compound, system, method, remark, result
"monoclinic P21/c Hf0.5Zr0.5O2 with 6.25% Sc substitution on the cation sublattice and, on the O sublattice, 1.56% charge-compensating plus 3.12% uncompensated vacancies", "σ = 0, single SQS configuration, Hf15Zr15Sc2O61", r2SCAN+rVV10, -, mean Born dynamical charge of Sc 3.87 e; mean Born dynamical charge of Hf 5.00 e; mean Born dynamical charge of Zr 5.17 e; mean Born dynamical charge of O -2.63 e
ZrO2 (polar orthorhombic Pca2₁) doped with Sc on 6.25% of the cation sublattice and charge-balanced by vacancies on 1.56% of O sites, "(111)-oriented film at -1% biaxial strain, single Zr30Sc2O63 special quasirandom structure", r2SCAN+rVV10, -, mean Born dynamical charge of Sc 3.95 e; mean Born dynamical charge of Zr 5.35 e; mean Born dynamical charge of O -2.67 e
tetragonal (P42/nmc) Hf0.5Zr0.5O2 with Sc on 12.5% of the cation sites and compensating vacancies on 3.12% of the O sites, "clamped to the polar phase's (111) plane at 0% biaxial strain, in its own lowest orientation, one quasi-random Hf14Zr14Sc4O62 cell", r2SCAN+rVV10, -, mean Born dynamical charge of Sc 3.91 e; mean Born dynamical charge of Hf 5.26 e; mean Born dynamical charge of Zr 5.36 e; mean Born dynamical charge of O -2.65 e
t-phase HfO2 (P42/nmc) with 6.25% Sc (cation-site basis) and 1.56% compensating O vacancies (O-site basis), "Hf30Sc2O63 SQS supercell, one configuration, matched to the polar phase's (001) plane at -1% biaxial strain, own lowest-energy orientation", r2SCAN+rVV10, -, mean Born dynamical charge of Sc 3.95 e; mean Born dynamical charge of Hf 5.26 e; mean Born dynamical charge of O -2.63 e
Hf0.5Zr0.5O2 (polar orthorhombic Pca2₁) doped with Sc on 6.25% of the cation sublattice and charge-balanced by vacancies on 1.56% of O sites, "(111)-oriented film at +1% biaxial strain, single Hf15Zr15Sc2O63 special quasirandom structure", r2SCAN+rVV10, -, mean Born dynamical charge of Sc 3.92 e; mean Born dynamical charge of Hf 5.21 e; mean Born dynamical charge of Zr 5.30 e; mean Born dynamical charge of O -2.63 e
6.25 cat.% Sc-doped tetragonal ZrO2 (P42/nmc) with 1.56% compensating plus 3.12% uncompensated vacancies on the O sites, "σ = 0, single SQS configuration, Zr30Sc2O61", r2SCAN+rVV10, -, mean Born dynamical charge of Sc 4.02 e; mean Born dynamical charge of Zr 5.31 e; mean Born dynamical charge of O -2.74 e
"Hf0.25Zr0.75O2 with the monoclinic P21/c structure, Sc acceptors on 6.25% of the cation sublattice, O-site vacancies (1.56%) providing charge compensation", "σ = 0, single SQS configuration, Zr23Hf7Sc2O63", r2SCAN+rVV10, -, mean Born dynamical charge of Sc 3.91 e; mean Born dynamical charge of Zr 5.24 e; mean Born dynamical charge of Hf 5.19 e; mean Born dynamical charge of O -2.62 e
"monoclinic (P21/c) ZrO2 with Sc on 6.25% of the cation sites, compensating vacancies on 1.56% of the O sites and uncompensated vacancies on 1.56% of the O sites", "stress-free, one quasi-random Zr30Sc2O62 cell", r2SCAN+rVV10, -, mean Born dynamical charge of Sc 3.97 e; mean Born dynamical charge of Zr 5.21 e; mean Born dynamical charge of O -2.65 e
monoclinic (P21/c) Hf0.5Zr0.5O2 with Sc on 6.25% of the cation sites and Ta on 6.25% of the cation sites, "stress-free, one quasi-random Hf14Zr14Sc2Ta2O64 cell", r2SCAN+rVV10, -, mean Born dynamical charge of Sc 3.99 e; mean Born dynamical charge of Hf 5.19 e; mean Born dynamical charge of Zr 5.27 e; mean Born dynamical charge of Ta 6.27 e; mean Born dynamical charge of O -2.61 e
"ZrO2, tetragonal, S.G. P42/nmc, cation sites 9.38% Sc and 9.38% V", "σ = 0, single SQS configuration, Zr26Sc3V3O64", r2SCAN+rVV10, "the cell is held, and may deform if free", mean Born dynamical charge of Sc 4.15 e; mean Born dynamical charge of Zr 5.49 e; mean Born dynamical charge of V 4.99 e; mean Born dynamical charge of O -2.66 e
"ZrO2, tetragonal, S.G. P42/nmc, cation sites 3.12% Sc and 3.12% V", "σ = 0, single SQS configuration, Zr30ScVO64", r2SCAN+rVV10, -, mean Born dynamical charge of Sc 4.11 e; mean Born dynamical charge of Zr 5.47 e; mean Born dynamical charge of V 4.85 e; mean Born dynamical charge of O -2.70 e
"w-GaN:Sc with Sc at 50% of cation sites, filling adjacent (0001) cation layers successively", "σ = 0, Ga24Sc24N48 supercell", r2SCAN+rVV10, -, "mean basal-plane Born effective charge of Sc (⊥ c) 3.16 e; Z*33(Sc), mean, with axis 3 along c 3.16 e; mean basal-plane Born effective charge of Ga (⊥ c) 2.75 e; Z*33(Ga), mean, with axis 3 along c 2.85 e; mean basal-plane Born effective charge of N (⊥ c) -2.95 e; Z*33(N), mean, with axis 3 along c -3.00 e"